Calculated properties

TiCl4 adsorbed on a full inhibitor layer of aniline (bound by aniline → C6H6N* + ½ H2; 4.5 per nm²), less one molecule per cell, on pristine (100) surface of TiN (1.78 nm² slab cell, gas phase at 10 Pa) was studied in transition-state theory on r2SCAN+rVV10 (remark: not checked against measurements; with estimated vibrations), where its log10 of the equilibrium fractional coverage by the intact molecule at 250 °C, ignoring reactions equals 0.0.
Within transition-state theory on rev-vdW-DF2//r2SCAN+rVV10, methoxo(methyl)bis(methylcyclopentadienyl)hafnium adsorbed on a full inhibitor layer of ethanol (bound by EtOH → C2H5O* + ½ H2; 5.7 per nm²) on pristine Ru(0001) (1.57 nm² slab cell, gas phase at 10 Pa) (remark: not checked against measurements; with estimated vibrations) is found to have a log10 of the equilibrium fractional coverage by the intact molecule at 250 °C, ignoring reactions of -10.7.
Within transition-state theory on HSE06-D3(BJ)//r2SCAN+rVV10, butanethiol adsorbed on a-Si₃N₄ with 4.3 F/nm² and 4.3 NH/nm² (1.16 nm² slab cell, gas phase at 10 Pa) (remark: not checked against measurements; one patch of a glass that a learned potential made; the slab has a lower form) is found to have a log10 of the equilibrium fractional coverage by the intact molecule at 250 °C, ignoring reactions of -5.8.
MoCl5 adsorbed on a full inhibitor layer of butanoic acid (bound by nPrCOOH + OH* → C4H7O2* + H2O; 3.4 per nm²), less one molecule per cell, on amorphous SiO2 with 4.1 OH per nm² (1.45 nm² cell, gas at 10 Pa) was studied in transition-state theory on rev-vdW-DF2//r2SCAN+rVV10 (remark: not checked against measurements; one patch of a glass that a learned potential made; the slab has a lower form; with estimated vibrations), where its log10 of the equilibrium fractional coverage by the intact molecule at 400 °C, ignoring reactions equals -6.4.
PCl3 adsorbed on a-Al₂O₃ with an OH site density of 7.2 sites/nm² (1.11 nm² slab cell, gas phase at 10 Pa) was studied in transition-state theory on HSE06-D3(BJ)//r2SCAN+rVV10 (remark: not checked against measurements; includes a surface proton's move; one patch of a glass that a learned potential made; the slab has a lower form), where its log10 of the equilibrium fractional coverage by the intact molecule at 250 °C, ignoring reactions equals -5.2.
Within transition-state theory on HSE06-D3(BJ)//r2SCAN+rVV10, benzoic acid adsorbed on a-HfO₂ with an OH site density of 6.7 sites/nm² (1.19 nm² slab cell, gas phase at 10 Pa) (remark: not checked against measurements; one patch of a glass that a learned potential made) is found to have a log10 of the equilibrium fractional coverage by the intact molecule at 250 °C, ignoring reactions of 0.0.
Within transition-state theory on r2SCAN+rVV10, tetrakis(dimethylamido)hafnium adsorbed on a full inhibitor layer of butanal (bound by butanal → C4H7O* + ½ H2; 4.0 per nm²), less one molecule per cell, on bare W(110) (1.48 nm² cell, gas at 10 Pa) (remark: not checked against measurements; with estimated vibrations) is found to have a log10 of the equilibrium fractional coverage by the intact molecule at 250 °C, ignoring reactions of -4.7.
Within transition-state theory on r2SCAN+rVV10, CF3C2H4SH adsorbed on bare Mo(110) (1.12 nm² cell, gas at 10 Pa) is found to have a log10 of the equilibrium fractional coverage by the intact molecule at 250 °C, ignoring reactions of 0.0.
Within transition-state theory on ωB97M-V//r2SCAN+rVV10, MoO2Cl2 adsorbed on a full inhibitor layer of acetic acid (bound by AcOH + OH* → C2H3O2* + H2O; 3.4 per nm²) on amorphous WO₃ slab with a surface OH density of 4.1 per nm², modeling the native oxide on tungsten (1.46 nm² slab cell, gas phase at 10 Pa) (remark: not checked against measurements; one patch of a glass that a learned potential made; with estimated vibrations) is found to have a log10 of the equilibrium fractional coverage by the intact molecule at 400 °C, ignoring reactions of -7.3.
Methoxo(methyl)bis(methylcyclopentadienyl)hafnium adsorbed on pristine Cu(111) (1.48 nm² slab cell, gas phase at 10 Pa) was studied in transition-state theory on r2SCAN+rVV10, where its log10 of the equilibrium fractional coverage by the intact molecule at 250 °C, ignoring reactions equals -3.2.
Within transition-state theory on HSE06-D3(BJ)//r2SCAN+rVV10, Mo(CO)6 adsorbed on Si(100)-(2×1), with one H on each dimer atom (1.18 nm² cell, gas at 10 Pa) (remark: not checked against measurements) is found to have a log10 of the equilibrium fractional coverage by the intact molecule at 250 °C, ignoring reactions of -8.3.
H2 adsorbed on AlN(0001), with NH2 on three in four of the top Al atoms and NH3 on the rest, carrying the product of N-H* + MoCl5 → N-MoCl4* + HCl (1.00 nm² cell, gas at 10 Pa) was studied in transition-state theory on optB88-vdW//r2SCAN+rVV10 (remark: not checked against measurements; the polar slab has an unscreened field; the precursor's own reaction is doubtful), where its log10 of the equilibrium fractional coverage by the intact molecule at 250 °C, ignoring reactions equals -7.6.
Within transition-state theory on HSE06-D3(BJ)//r2SCAN+rVV10, MoCl5 adsorbed on a full inhibitor layer of ethanol (bound by EtOH + OH* → C2H5O* + H2O; 4.1 per nm²), less one molecule per cell, on a-TiO₂ with an OH site density of 4.1 sites/nm² (1.46 nm² slab cell, gas phase at 10 Pa) (remark: not checked against measurements; one patch of a glass that a learned potential made; with estimated vibrations) is found to have a log10 of the equilibrium fractional coverage by the intact molecule at 400 °C, ignoring reactions of -3.4.
Within transition-state theory on ωB97M-V//r2SCAN+rVV10, trichloro(cyclopentadienyl)hafnium adsorbed on amorphous Ta2O5 with 4.7 OH per nm² (1.27 nm² cell, gas at 10 Pa) (remark: not checked against measurements; includes a surface proton's move; one patch of a glass that a learned potential made; the slab has a lower form) is found to have a log10 of the equilibrium fractional coverage by the intact molecule at 250 °C, ignoring reactions of 0.0.